When Mg2ZrO4 [Pbam] is calculated with PET-MAD-S 1.6 (machine-learned potential), the bulk modulus B$_0$ is 145 GPa.
When cubic SnPtZnLi [F-43m] is calculated with PBEsol, the bulk modulus B$_0$ is 109 GPa.
We ran Stillinger-Weber (force field) on Hg3ZnTe4 [I-42m] and found that its bulk modulus B$_0$ is 45 GPa.
We ran PBEsol on orthorhombic FeV$_5$ [Cmmm] and found that its bulk modulus B$_0$ is 219 GPa.
When trigonal CuAgF$_6$ [P312] is calculated with PBEsol, the bulk modulus B$_0$ is 69 GPa.
When hexagonal RhMo$_2$C [P6$_3$/mmc] is calculated with PBEsol, the bulk modulus B$_0$ is 280 GPa.
We ran PET-OMat-S (machine-learned potential) on monoclinic ordered GeS$_{0.25}$Te$_{0.75}$ [C2/m] and found that its bulk modulus B$_0$ is 48 GPa.
When In2SrCl2Br2 [C2/m] is calculated with rVV10, the bulk modulus B$_0$ is 20 GPa.
When tetragonal ordered W$_{0.5}$Mo$_{0.5}$Pt [P4/mmm] is calculated with PBEsol, the bulk modulus B$_0$ is 314 GPa.
When BaPt3Ga2 [P6/mmm] is calculated with PBEsol, the bulk modulus B$_0$ is 136 GPa.
When rhombohedral ordered Cd$_{0.5}$Mg$_{0.5}$S$_{0.75}$Te$_{0.25}$ [R3m] is calculated with PBEsol, the bulk modulus B$_0$ is 52 GPa.
When trigonal ordered LiBa$_{0.5}$Ca$_{0.5}$Bi [P-3m1] is calculated with PET-OMat-S (machine-learned potential), the bulk modulus B$_0$ is 29 GPa.
We ran PBEsol on CuZn2Al [Pmm2] and found that its bulk modulus B$_0$ is 109 GPa.
When monoclinic ordered Zn$_{0.5}$Cd$_{0.5}$HOF [Pm] is calculated with PBEsol, the bulk modulus B$_0$ is 98 GPa.
When monoclinic ordered MgAl$_{1.5}$Ga$_{0.5}$O$_4$ [Cm] is calculated with PBEsol, the bulk modulus B$_0$ is 202 GPa.
When monoclinic Ca$_4$TeSBr$_2$ [P2/m] is calculated with PET-OMat-S (machine-learned potential), the bulk modulus B$_0$ is 30 GPa.
When orthorhombic PbGe$_7$ [Pmm2] is calculated with PBEsol, the bulk modulus B$_0$ is 59 GPa.
When tetragonal GaAlMn$_2$LaC [P4mm] is calculated with r2SCAN (remark: doubtful), the bulk modulus B$_0$ is 108 GPa.
When tetragonal ordered SrMnSn$_{0.75}$Ge$_{0.25}$ [I4mm] is calculated with PBEsol (remark: not the ground state), the bulk modulus B$_0$ is 41 GPa.
We ran PBEsol on Nb2Zn [I4/mmm] and found that its bulk modulus B$_0$ is 167 GPa.
When tetragonal PtNiTi$_2$Ge$_2$ [P-4m2] is calculated with r2SCAN, the bulk modulus B$_0$ is 162 GPa.
When tetragonal Sn$_2$NiOsNb$_2$ [I-42d] is calculated with PBEsol, the bulk modulus B$_0$ is 170 GPa.
When tetragonal ZnMgSr [P4/nmm] is calculated with PET-OMat-S (machine-learned potential), the bulk modulus B$_0$ is 25 GPa.
When orthorhombic Al$_3$PtWTi [Amm2] is calculated with SevenNet-0 (machine-learned potential), the bulk modulus B$_0$ is 154 GPa.